We ran HSE06 on oxygen vacancy (V_O) close to the interface between amorphous SiO$_2$ and amorphous InGaZnO$_4$ (5.6 Å from interface 1 in a-SiO$_2$, coordinated by 2 Si) (remark: one site in one model; one charge is only metastable; a lower state of another sort isn't counted; not converged with the cell's size; this method missed its lab check) and found that its Fermi level above the amorphous InGaZnO$_4$ VBM at which charge states +2 and +1 have equal formation energy is 3.46 eV, its trap level (+2/+1) below E$_C$ of a-InGaZnO$_4$ is -0.83 eV, its Fermi level above the amorphous SiO$_2$ VBM at which charge states +2 and +1 have equal formation energy is 4.21 eV and its trap level (+2/+1) below E$_C$ of a-SiO$_2$ is 3.26 eV.